Simulation summary

| compound | symmetry | case | theory | remark | result |
|---|---|---|---|---|---|
| ordered Mg0.5Cd0.5S | P3m1 | - | GGA-PBEsol | - | lowest q = 0 optical phonon frequency ν_opt (minus sign if imaginary) 59.42 cm-1; directionally averaged lattice thermal conductivity κ_L at 300 K 12.18 W m-1 K-1; lattice thermal conductivity perpendicular to the c axis at 300 K 13.35 W m-1 K-1; c-axis κ_lat at 300 K 9.833 W m-1 K-1; orientation-averaged phonon thermal conductivity at 300 K for isotopically pure material 12.58 W m-1 K-1 |
| Ta2Ag | P-3m1 | on the lattice of Mo2Ag | GGA-PBEsol | without LO-TO splitting | top zone-centre optical mode 190 cm-1 |